First-principles data

Task: estimate the RPBE result for ordered AgAl0.75In0.25Te2 in C2 (remark: doubtful: it includes the strain energy of another functional's geometry).
Answer: excess enthalpy over a mechanical mixture of I-42d AgInTe2 and I-42d AgAlTe2 1.301 meV per atom

Q: What does PBE+D3(BJ) give for ordered AgAl0.5In0.5Te2 in C2 (remark: doubtful: it includes the strain energy of another functional's geometry)?
A: The excess enthalpy over a mechanical mixture of I-42d AgInTe2 and I-42d AgAlTe2 is 0.260 meV per atom.